We ran DFT (PBEsol) on trigonal SnMnNP [P3m1] (-1% uniaxial strain along [1-100]) and found that its lattice parameter a is 3.299 Å, its c-axis lattice parameter is 6.732 Å, its density is 5.684 g cm⁻³, its mean nearest-neighbour (NN) spacing is 2.034 Å, its shortest bond length from P to its first coordination sphere is 2.190 Å and its first-shell P bond distance (max.) is 2.192 Å.